Formula	Case	Method	Remark	Result
isolated slab with 6 metal-atom layers built from bulk ferroelectric Pca21 ZrO₂ in the (001) orientation	polar axis c, 1×2 cell, with 2 × (OH⁻ added on the positive face and H⁺ added on the negative face), doped with 1 Al for Zr and 1 interstitial H per 53 Å² cell, dopants in the middle layers	one-shot HSE06 on r2SCAN+rVV10 orbitals and geometries	not checked against measurements	energy to incorporate Al from α-Al₂O₃ and H₂O while expelling monoclinic ZrO₂ 0.674 eV per Al
a free-standing (-111) film of 6 cation layers cut from monoclinic (P21/c) HfO2	bare, doped with 1 Al for Hf and 1 F for O per 44 Å² cell, dopants in the second cation layer	r2SCAN on r2SCAN+rVV10 geometries	not checked against measurements	solution energy (taking up corundum and HF and giving off monoclinic HfO2 and H2O) 0.187 eV per Al; change in vacuum-level offset upon doping (face nearer the dopants minus far face) 0.04 eV